DFT results

According to HSE, Cs2WClBr5 [I4mm, no. 107] has a density of states within about 0.4 eV of the Fermi level of 0.308 states/eV per atom.
According to GGA-PBEsol, Fe2Co intermetallic [I4/mmm, no. 139] has a density of states within about 0.4 eV of the Fermi level of 0.684 states/eV per atom, a spin polarisation near the Fermi level of -30.36 % and a largest spin moment on one atom of 2.620 μB.
At the r²SCAN level, a neutral S interstitial (S(i)) in Ta3WS7Se [Cm, no. 8] (36-atom supercell) shows a density of states within about 0.4 eV of the Fermi level of 0.473 states/eV per atom.
At the rVV10 level, a neutral S vacancy (VS) (site 4 of 4) in NbWS2Se2 [Cm, no. 8] (24-atom supercell) shows a density of states within about 0.4 eV of the Fermi level of 0.538 states/eV per atom.
According to r²SCAN, silver titanium hafnium sulfide (Ag2Ti2HfS6) [P-31m, no. 162] has a density of states within about 0.4 eV of the Fermi level of 0.567 states/eV per atom.
At the GGA-PBEsol level, Ca2Ru2BC [P4mm] shows a density of states within about 0.4 eV of the Fermi level of 0.655 states/eV per atom, a shear modulus (Hill average) of 33.87 GPa, a Young's modulus (Hill average) of 77.01 GPa, an energy of mixing from CaRuB and CaRuC in the P4/nmm structure of -5.757 meV/atom, a longitudinal speed of sound in a polycrystal of 4.293 km/s and a transverse speed of sound in a polycrystal of 2.785 km/s.
At the vdW-DF3-opt2 level, a Sb dopant on a P site (SbP) (site 3 of 5) in Nb8As3P5 [Pmm2, no. 25] (20% Sb doping) shows a density of states within about 0.4 eV of the Fermi level of 0.349 states/eV per atom.
At the WC level, rubidium potassium gold bromide (RbKAuBr4) [Pmmm, no. 47] shows a density of states within about 0.4 eV of the Fermi level of 0.296 states/eV per atom.
According to HSE, a neutral Rh vacancy (VRh) (5-fold site) in SrRh2Sn2 intermetallic [P4/nmm, no. 129] (30-atom supercell) has a density of states within about 0.4 eV of the Fermi level of 0.421 states/eV per atom.
According to HSE, lutetium iridium oxide (Lu2Ir2O7) [Fd-3m, no. 227] has a density of states within about 0.4 eV of the Fermi level of 0.356 states/eV per atom.
According to r²SCAN, a neutral Sn vacancy (VSn) in IrSn4 intermetallic [C2/m, no. 12] (30-atom supercell) has a density of states within about 0.4 eV of the Fermi level of 0.389 states/eV per atom.
According to MS2, Ba2Mg6Sn3 intermetallic [P31m, no. 157] has a density of states within about 0.4 eV of the Fermi level of 0.357 states/eV per atom.
According to HSE, a Re dopant on a Ti site (ReTi) in B11 TiAu [P4/nmm, no. 129] (substitution level 1/16) has a density of states within about 0.4 eV of the Fermi level of 0.384 states/eV per atom.
According to r²SCAN, hafnium silicide (Hf5Si4) [P-31m, no. 162] has a density of states within about 0.4 eV of the Fermi level of 0.417 states/eV per atom.
At the GGA-PBEsol level, a F dopant on an O site (FO) in lanthanum bismuth oxide (La3BiO) [R-3m, no. 166] (substitution level 1/7) shows a density of states within about 0.4 eV of the Fermi level of 1.063 states/eV per atom.
According to r2SCAN+D3(BJ)-ATM, a Cd dopant on a Ca site (CdCa) in CaPt2In intermetallic [P6_3/mmc, no. 194] (substitution level 1/8) has a density of states within about 0.4 eV of the Fermi level of 0.373 states/eV per atom.
At the GGA-PBEsol level, a neutral In vacancy (VIn) in CaZnIn intermetallic [Pnma, no. 62] (24-atom supercell) shows a density of states within about 0.4 eV of the Fermi level of 0.467 states/eV per atom.
According to HSE, a Ge dopant on a Ga site (GeGa) (site 3 of 3) in Sr2Ga3 intermetallic [C2/c, no. 15] (substitution level 1/18) has a density of states within about 0.4 eV of the Fermi level of 0.422 states/eV per atom.
According to optB86b-vdW, La3Rh2In3 intermetallic [P31m, no. 157] has a density of states within about 0.4 eV of the Fermi level of 0.766 states/eV per atom.
According to DFT-LDA, La substituting for Sr in Sr3Ni4Sb4 [I-42m] (1 in 9) has a density of states within about 0.4 eV of the Fermi level of 0.686 states/eV per atom.
According to MS0, PrBi2O4I [P4/mmm] has a density of states within about 0.4 eV of the Fermi level of 0.255 states/eV per atom, a spin polarisation near the Fermi level of 94.99 % and a largest spin moment on one atom of 1.862 μB.
At the HLE17 level, Mn substituting for Cr in Cr3Si [Pm-3n] (1 in 24) shows a density of states within about 0.4 eV of the Fermi level of 0.802 states/eV per atom.
At the r²SCAN level, a Nb dopant on a Sc site (NbSc) in YScPt2 intermetallic [Fm-3m, no. 225] (substitution level 1/8) shows a density of states within about 0.4 eV of the Fermi level of 0.598 states/eV per atom.
According to r2SCAN+D3(BJ), a Sb dopant on a S site (Sb(S)) (site 6 of 8) in molybdenum vanadium rhenium sulfide (Mo2VReS8) [Cm, no. 8] (substitution level 1/16) has a density of states within about 0.4 eV of the Fermi level of 0.256 states/eV per atom.
According to r²SCAN, a Ti dopant on a Zr site (TiZr) in zirconium tantalum carbide (ZrTaC2) [R-3m, no. 166] (substitution level 1/8) has a density of states within about 0.4 eV of the Fermi level of 0.250 states/eV per atom.
At the GGA-PBEsol level, a neutral O vacancy (Vac(O)) (next to 1 V and 2 W) in tungsten titanium vanadium oxide (W2TiVO8) [Pmm2, no. 25] (24-atom supercell) (remark: doubtful: the cell isn't fully relaxed) shows a density of states within about 0.4 eV of the Fermi level of 0.543 states/eV per atom, a spin polarisation near the Fermi level of 15.17 %, a net spin moment of the cell of 3.613 μB and a largest spin moment on one atom of 0.988 μB.
According to HSE, SrAgIn2Sn intermetallic [I4mm, no. 107] has a density of states within about 0.4 eV of the Fermi level of 0.202 states/eV per atom.
According to MS1, a neutral Ne interstitial defect (Ne(i)) in yttrium silicide (Y3Si4) [Cmcm, no. 63] (28-atom supercell) has a density of states within about 0.4 eV of the Fermi level of 0.347 states/eV per atom.
According to SG4, a Cd dopant on a Zn site (CdZn) in Hf3PtCu2Zn3 intermetallic [P-62m, no. 189] (11.1% Cd doping) has a density of states within about 0.4 eV of the Fermi level of 0.703 states/eV per atom.
At the r2SCAN+D3(BJ) level, Sc substituting for Zr (site 1 of 2) in HfZrSe2Te2 [P3m1] (1 in 6) shows a density of states within about 0.4 eV of the Fermi level of 0.167 states/eV per atom.
According to GGA-PBEsol, a Zr dopant on a Ti site (ZrTi) in titanium indium sulfide (Ti2InS) [R-3m, no. 166] (substitution level 1/14) has a density of states within about 0.4 eV of the Fermi level of 0.783 states/eV per atom.
According to GGA-PBEsol, nickel cobalt germanide (NiCo2Ge2) [P-6m2, no. 187] (remark: not the ground state) has a density of states within about 0.4 eV of the Fermi level of 0.861 states/eV per atom, a spin polarisation near the Fermi level of -40.08 % and a largest spin moment on one atom of 0.794 μB.